[HISS] interstitial H near the interface of SiO2 on the polar faces of 4H-SiC, 0.6 Å into the amorphous SiO2 from interface 1, the Si face, (0001), of 4H-SiC against SiO2, bonded to 1 Si at charge +1, bonded to 1 Si at charge -1 (remark: one site in one model; the same calculation in HSE06 missed its lab check): trap energy ET − EV for the +1/0 transition, with EV of 4H-SiC = 1.64 eV, trap energy ET − EV for the 0/-1 transition, with EV of 4H-SiC = 2.77 eV